Simulation summary

Task: estimate the r²SCAN+rVV10 result for MeSH adsorbed on bare α-Al2O3(0001) (coverage 0.73 per nm², intact).
Answer: minimum S-Al distance between adsorbate S and surface Al 2.40 Å, largest Δr(S–C) upon adsorption 0.008 Å, largest Δr(S–H) upon adsorption 0.007 Å and largest Δr(C–H) upon adsorption 0.001 Å

Task: estimate the rev-vdW-DF2 result for ethyl thiol on an unpassivated aluminum (111) surface (molecularly adsorbed at 0.91 per nm²).
Answer: minimum S-Al distance between adsorbate S and surface Al 2.64 Å